First-principles data

Within PBEsol, a (101̄0)-oriented surface of NTa (No. 194) (7.5 Å film) is found to have a ⟨dNN⟩ of 2.156 Å, a distance between the top and bottom atomic planes of the slab of 6.239 Å and a min. internuclear distance of 2.104 Å.

Within PBEsol, a (101)-oriented surface of tetragonal Pt₂Si (9.8 Å film) is found to have a ⟨dNN⟩ of 2.396 Å, a distance between the top and bottom atomic planes of the slab of 7.696 Å and a min. internuclear distance of 2.358 Å.

A (0001)-oriented surface of Cu₂HfP₂ (No. 164) (6.1 Å film) was studied in PBEsol, where its ⟨dNN⟩ equals 2.295 Å, its distance between the top and bottom atomic planes of the slab equals 3.743 Å and its min. internuclear distance equals 2.196 Å.

Within PBE+D3(BJ), a two-dimensional structure of ordered Mg₀.₅Cd₀.₅I₂ (No. 12) (1 layer) is found to have a ⟨dNN⟩ of 2.941 Å, a distance between the outermost atomic planes of 3.447 Å, a lattice constant a of 4.187 Å and a lattice parameter b of 7.263 Å.

A (100)-oriented surface of N₂TaV (No. 44) (7.2 Å film) was studied in PBE, where its ⟨dNN⟩ equals 2.056 Å, its distance between the top and bottom atomic planes of the slab equals 5.668 Å and its min. internuclear distance equals 1.968 Å.

The (11-20) surface of AlInCO (P3m1) (5.2 Å film) was studied in PBEsol, where its ⟨dNN⟩ equals 1.927 Å, its distance between the top and bottom atomic planes of the slab equals 4.021 Å and its min. internuclear distance equals 1.800 Å.

The (010) surface of ScNbSi2 (Pmc21) (10.4 Å film) was studied in PBE, where its ⟨dNN⟩ equals 2.533 Å, its distance between the top and bottom atomic planes of the slab equals 9.412 Å and its min. internuclear distance equals 2.391 Å.

Within PBEsol, a (101)-oriented surface of Pb₂Pd (No. 140) (6.7 Å film) is found to have a ⟨dNN⟩ of 2.792 Å, a distance between the top and bottom atomic planes of the slab of 4.962 Å and a min. internuclear distance of 2.746 Å.

Within PBEsol, a (100)-oriented surface of BiLaOSe₂ (No. 129) (8.2 Å film) is found to have a ⟨dNN⟩ of 2.511 Å, a distance between the top and bottom atomic planes of the slab of 6.595 Å and a min. internuclear distance of 2.255 Å.

A sheet of Zr4Se4Te3S was studied in PBEsol, where its ⟨dNN⟩ equals 2.674 Å, its distance between the outermost atomic planes equals 3.443 Å, its lattice constant a equals 7.541 Å, its average bond length from Te to its 3 closest atoms equals 2.903 Å and its average bond length from S to its 3 closest atoms equals 2.537 Å.

Within PBE, a (0001)-oriented surface of In₃Ni₂ (No. 164) (10.7 Å film) is found to have a ⟨dNN⟩ of 2.663 Å, a distance between the top and bottom atomic planes of the slab of 9.139 Å and a min. internuclear distance of 2.632 Å.

Within PBEsol, a (100)-oriented surface of rutile O₂Sn (No. 136) (7.2 Å film) is found to have a ⟨dNN⟩ of 2.031 Å, a distance between the top and bottom atomic planes of the slab of 6.894 Å and a min. internuclear distance of 2.012 Å.